formula  space group  functional  result
ordered W0.5Mo0.5O3  No. 1  r2SCAN+rVV10  min. optical phonon freq. 143 cm⁻¹; highest optical phonon frequency for q → 0 including the nonanalytic term 1027 cm⁻¹
Ir2ZnAl  Fm-3m  phonons alone in r2SCAN, at 300 K  r2SCAN electron mean free path at room temperature 40.8 nm